[DFT (PBEsol)] InMnO₃ (No. 194), neutral Mn vacancy (VMn), 30-atom cell (remark: not the ground state): density of states within about 0.4 eV of the Fermi level = 0.123 states/eV per atom, spin polarisation near the Fermi level = 69.34 %, net spin moment of the cell = 17 μB, largest spin moment on one atom = 3.367 μB
[DFT-LDA] CdSiN₂ (No. 160), Ag on the Cd site (AgCd), 1 in 7 (remark: doubtful: it includes the strain energy of another functional's geometry): substitution energy = 1.18 eV
[optB88-vdW] ordered Zn₀.₅Cd₀.₅SnAsP (No. 1): energy of mixing from ZnSnAsP and CdSnAsP in the Cc structure = 6.109 meV/atom
[DFT (PBEsol)] Pd₂Au₃, thin film exposing the (100) face, about 8 Å thick ({211} on the underlying cubic axes), with Ag for the outermost Pd: work function = 4.61 eV
[DFT (PBEsol)] NiGe (112̄0) (No. 166), 8.4 Å film: surface energy = 0.97 J/m2
[DFT-LDA] MoO₂, thin film exposing the (100) face, about 9 Å thick, with Se for the outermost O: net magnetic moment = 0.19 μB/atom
[r²SCANh] Li2ZrTeO6 (R3), Pb substituting for Li (site 2 of 2), 25% Pb: largest spin moment on one atom = 0.180 μB
[r2SCAN meta-GGA] LaYZr₂O₇ (No. 74): density = 5.729 g/cm³, mean distance to the nearest neighbour = 2.145 Å, lattice constant a = 7.530 Å, lattice constant b = 7.535 Å, lattice constant c = 10.67 Å, mean distance from La to its 8 nearest neighbours = 2.537 Å
[DFT (PBE)] ZnSnO₃ (No. 12): bulk modulus = 118 GPa
[PBE+D3(BJ)] InGaSeTe (P3m1), sheet, 3 layers (remark: doubtful): electron affinity = 4.44 eV
[WC] AgGaO2 (P3m1), (11-20) surface, 6.4 Å film (remark: doubtful: the cells may differ in a second way, such as a distortion that only some of them made, so their differences needn't come from the stated change): surface energy = 0.28 J/m2
[DFT (PBE)] ordered Sn₀.₅Si₀.₅O₂ (110) (No. 20), 10.5 Å film: mean distance to the nearest neighbour = 1.702 Å, distance between the film's outermost nuclei = 8.025 Å, shortest distance between two atoms = 1.609 Å